DFT results

r²SCAN predicts that SnGaSr4 (C2/c, no. 15) has a heat of formation of -0.48 eV per atom.
r²SCAN gives TlLu(SeO4)2 (P-3m1) a heat of formation of -1.47 eV per atom.
r²SCAN gives FeAcNaH6 (P3m1, no. 156) a heat of formation of -0.40 eV per atom.
r²SCAN predicts that Al3RhFe2 (P4/mmm, no. 123) has a heat of formation of -0.51 eV per atom.
r²SCAN gives Cu5Sr2Si3 (Ibam, no. 72) a heat of formation of -0.26 eV per atom.
r2SCAN+rVV10 gives Ni3K2Te4 (Fmmm, no. 69) a heat of formation of -0.50 eV per atom.
r²SCAN gives RuTcHf2 (Fm-3m, no. 225) a heat of formation of -0.70 eV per atom.
r²SCAN gives V6PdPt (Pm-3) a heat of formation of -0.33 eV per atom.